Computed values

Calculations on the S_N defect in sinoite (Si2ON2) with DFT-r2SCAN yield a Bader charge on S for defect charge state q = +1 of -1.54 e, a Bader charge on S for defect charge state q = -1 of -1.43 e, a Bader charge on S for defect charge state q = -2 of -1.32 e and a Bader charge on S for defect charge state q = -3 of -1.33 e.

Calculations on the S_O defect in A-type La2O3 (site 1a, local environment La: 6, O: 6, mean bond length at the site 2.94 Å) with DFT-r2SCAN yield a Bader charge on S for defect charge state q = 0 of -1.31 e.

With DFT-r2SCAN, we obtain for the S_O defect in alpha-quartz SiO2 [#154] a Bader charge on S for defect charge state q = +1 of -0.81 e, a Bader charge on S for defect charge state q = 0 of -1.47 e and a Bader charge on S for defect charge state q = -2 of -1.48 e.

With DFT-r2SCAN, we obtain for the S_O defect in B-Nb2O5 [#15] (8f Wyckoff site, 2 Nb neighbours, mean distance 1.94 Å) a Bader charge on S for defect charge state q = +6 of 2.60 e, a Bader charge on S for defect charge state q = +4 of 1.44 e and a Bader charge on S for defect charge state q = 0 of -0.74 e.